DFT results

According to derived from a calculation of effective masses (r2SCAN on HSE06+D3's structure, without spin-orbit coupling), GaTeCl (Pnnm, no. 58) has an average in-plane electron effective mass (r2SCAN) of 0.33 m_e.